{"formula": "aragonite-type europous carbonate", "xc": "r2SCAN meta-GGA", "calculated minimum direct band gap [eV]": 0.44}
{"formula": "PdTi2S6", "sg": "P-1", "case": "at 300 K", "xc": "r2SCAN+rVV10", "a-axis phonon thermal conductivity κph [W/mK]": 16, "b-axis lattice thermal conductivity [W/mK]": 2.7, "κph ∥ c [W/mK]": 5.9}
{"formula": "CrMoF6", "sg": "R-3", "case": "at 300 K", "xc": "r2SCAN+U", "a-axis phonon thermal conductivity κph [W/mK]": 9.7, "b-axis lattice thermal conductivity [W/mK]": 9.7, "κph ∥ c [W/mK]": 14}
{"formula": "Cs₂PO₃F (caesium monofluorophosphate)", "sg": "No. 62", "xc": "r2SCAN meta-GGA", "per-axis rms displacement of Cs atoms from equilibrium at 0 K [Å]": 0.049, "per-axis rms displacement of P atoms from equilibrium at 0 K [Å]": 0.050, "per-axis rms displacement of O atoms from equilibrium at 0 K [Å]": 0.077, "per-axis rms displacement of F atoms from equilibrium at 0 K [Å]": 0.083}